{"compound": "one Sn adatom on unpassivated Si(100) with buckled Si–Si dimers in a p(2×2) arrangement", "method": "transition-state theory on r2SCAN+rVV10", "remark": "this method missed its lab check on barriers; the search for paths was incomplete; probably depends on the cell's size; assumes that the spin changes freely along the path", "adatom hop rate per path along the second-easiest diffusion direction at 25 °C [s⁻¹]": 72000, "adatom hop rate per path along the second-easiest diffusion direction at 100 °C [s⁻¹]": 2.6e+06, "adatom hop rate per path along the second-easiest diffusion direction at 250 °C [s⁻¹]": 1.6e+08, "adatom hop rate per path along the second-easiest diffusion direction at 400 °C [s⁻¹]": 1.5e+09}